DFT results

Ru(0001), with a full layer of H in fcc hollows, reaction aniline → NHPh* + H* (by N-H scission), 1.01 nm² cell | rev-vdW-DF2//r²SCAN+rVV10 (remark: r2SCAN+rVV10 missed its lab check on barriers) | activation barrier (from the adsorbed state) 1.95 eV | transition-state energy (relative to the separated reactants) 1.27 eV
an isolated pair of neutral Mg and La atoms, lowest electronic state found, relative to the separate atoms | scalar-relativistic r²SCAN (remark: not checked against measurements; r2SCAN's free La atom has a configuration that isn't the lowest in CCSD(T)) | interaction energy (0.9 Å apart) 175.5 eV | interaction energy (1 Å apart) 119.9 eV | interaction energy (1.1 Å apart) 85.63 eV | interaction energy (1.2 Å apart) 62.63 eV | interaction energy (1.3 Å apart) 45.53 eV | interaction energy (1.4 Å apart) 32.48 eV
NiAl(110) slab, initially bare, with O surface coverage of 8.7 atoms per square nanometre, 0.92 nm² surface cell | RPBE//r²SCAN+rVV10 (remark: a rebuilt layer, which a real surface needn't reach; r2SCAN+rVV10 missed its lab check on level shifts; r2SCAN+rVV10's magnetism here may be an artefact) | work function 4.96 eV | change in work function from the unmodified surface 0.34 eV
acetylacetone (enol) adsorbed on hydroxylated monoclinic HfO2(-111), with 2.3 terminal OH and 2.3 bridging OH per nm², coverage 0.76 per nm², reacted: split into C5H7O2 (on Hf) and H (on O), 1 O-H bond opened | RPBE-D3//r²SCAN+rVV10 (remark: not checked against measurements; other products may be lower) | reactive adsorption energy from the gas (negative if exothermic) -1.51 eV
a free-standing (101) film of 8 cation layers cut from polar orthorhombic (Pca21) ZrO2, polar axis c, in-plane lattice relaxed, with areas as cut, bare, faces named by its polarization as cut | HSE06 on r²SCAN+rVV10 geometries (remark: not checked against measurements) | energy of the crystal that it was cut from relative to the bulk monoclinic (P21/c) phase 62.7 meV per cation
single Mo atom on a pristine 2D InSe sheet, one monolayer thick and freestanding | HSE06+rVV10 on r²SCAN+rVV10 geometries (remark: not checked against measurements; the top is a crossing of two electronic states; the highest hop lies on one face, not in the crossing; assumes that the spin changes freely) | barrier to pass through the sheet from its deepest site 1.84 eV
the aqueous cleavage of the Si-O bond of SiF3-OAs(OH)2 (a cluster model of arsenic-doped oxide) by HF, 3 further explicit waters, etchant at 1 mol/L, associative path | r²SCAN-D4/SMD//B3LYP-D4 (remark: this method missed its lab check; in ωB97M-V/SMD it lies below a neighboring minimum, so is no barrier from that side) | Gibbs energy of the third transition state relative to the separated reactants (H transfer, 25 °C) -6.8 kJ/mol | Gibbs energy of the fourth transition state relative to the separated reactants (H transfer, 25 °C) -3.5 kJ/mol
an interstitial O2 molecule in amorphous InGaZnO4 (cooled at 270 K/ps), charge 0, as a triplet O2 molecule, with O bonded to no metal, and O bonded to no metal | DFT-r2SCAN (remark: a learned potential made the glass) | O-O bond length 1.205 Å | highest harmonic wavenumber of the defect's atoms, with the host held 1598 cm-1 | mean Bader charge of that O -0.03 e